Crystal; Space group; Case; experimental value; Functional; Result
Sr₂CuO₃; Immm, No. 71; -; -; vdW-DF-cx; "density 5.55 g/cm³; energy above competing phases -34 meV/atom"
NaLiTe; P63mc; -; -; r2SCAN+rVV10; "density 3.68 g/cm³; energy above competing phases 36 meV/atom; cohesive energy 2.88 eV/atom"
Li₃PCl₆; R3, No. 146; -; -; r2SCAN+rVV10; "density 1.65 g/cm³; energy above competing phases 100 meV/atom; cohesive energy 3.15 eV/atom"
Tl₂TeO₃; P2₁/c, No. 14; -; -; r2SCAN+rVV10; "density 8.05 g/cm³; energy above competing phases 7 meV/atom; cohesive energy 3.64 eV/atom"
Mg3Ti5C2O4; R-3m; -; -; r2SCAN; "density 4.37 g/cm³; energy above competing phases 68 meV/atom; cohesive energy 5.90 eV/atom; states at Fermi level 0.27 per eV per atom"
ZrHSe; P6̄m2, No. 187; -; -; r2SCAN+rVV10; "density 6.69 g/cm³; energy above competing phases 137 meV/atom; cohesive energy 4.71 eV/atom; states at Fermi level 0.56 per eV per atom"
KGaSe₂; I4/mcm, No. 140; -; -; r2SCAN+rVV10; "density 4.33 g/cm³; cohesive energy 3.45 eV/atom"
CaAu₂; I4/mmm, No. 139; -; -; r2SCAN; "density 11.24 g/cm³; energy above competing phases 56 meV/atom; cohesive energy 3.68 eV/atom; states at Fermi level 0.35 per eV per atom"
AlCl₃; C2/m, No. 12; -; density 2.47 g/cm³ (298 K); rev-vdW-DF2; density 2.49 g/cm³
Ta2NiH; Cc; -; -; r2SCAN; "density 14.47 g/cm³; energy above competing phases -4 meV/atom; cohesive energy 5.99 eV/atom; states at Fermi level 0.52 per eV per atom"
Mg₂Ir₃Si; Cmcm, No. 63; without spin polarization; -; r2SCAN; "density 11.75 g/cm³; cohesive energy 5.50 eV/atom; states at Fermi level 0.38 per eV per atom"
HBO₂; R3, No. 146; -; HBO2 (cubic, P-43n): density 2.487 g/cm³ (single crystal); r2SCAN; "density 2.46 g/cm³; energy above competing phases 32 meV/atom; cohesive energy 5.53 eV/atom"